According to r²SCAN, ScPd5Zn4 (space group P4/mmm) (remark: metallic, and in good metals electrons carry most of the heat) has a ratio of bulk to shear moduli (K/G) of 4.47, a compressional wave velocity of 4.50 km s⁻¹, a transverse speed of sound of 1.87 km s⁻¹, an average sound speed v_avg of 2.11 km s⁻¹, a characteristic Debye temperature Θ of 257 K and a κL,min of 0.76 W/mK.